We ran PET-OMat-S (machine-learned potential) on TiMo3Fe8 (P3m1) and found that its volume per atom is 12 A^3/atom.
We ran LDA+U on an isolated sheet of InCr<sub>3</sub>O<sub>4</sub>Cl<sub>4</sub> (Pmm2) (2-layer) and found that its calculated VBM–CBM gap is 1.1 eV.
When an isolated sheet of FeNbSe<sub>4</sub> (Cm) (2-layer) is calculated with r2SCAN+rVV10 (remark: doubtful), the vacuum work function is 5.0 eV.
When NbWGe2Si2 (Amm2) is calculated with MACE-MPA-0 (machine-learned potential), the lowest zone-center optical phonon frequency (negative if imaginary) is 128.1 cm⁻¹.
When the (110) surface of IrCu (P4/mmm) (11.3 Å film) is calculated with PBEsol, the DOS within ~0.2 eV of E<sub>F</sub> is 1.718 states/eV per atom.
As measured, bulk Al2O3 (α, R-3c) has a band gap of 8.7 eV (single crystal). When the (11-20) surface of Al2O3 (R-3) (4.8 Å film) is calculated with PBEsol, the calculated lowest direct bandgap is 3.549 eV.
We ran PBE+D3(BJ) on In3GaTeSe3 (Cm) and found that its hole eff. mass (directional harmonic avg.) is 0.104 m_0, its modulus of rigidity (Hill average) is 15.05 GPa and its polycrystalline Young's modulus (Hill) is 37.99 GPa.
When the (010) face of BiSbO<sub>4</sub> (Cmmm) (film 7.4 angstroms in thickness) is calculated with PBE+D4, the E<sub>vac</sub> − E<sub>CBM</sub> is 4.7 eV.